First-principles data

N₃TaZr (space group Pnma, no. 62), (100) surface by r2SCAN → VBM depth below vacuum 5.67 eV
AlCa₃N₃ (space group P2₁/c, no. 14), (100) surface by r²SCAN+rVV10 → VBM depth below vacuum 2.33 eV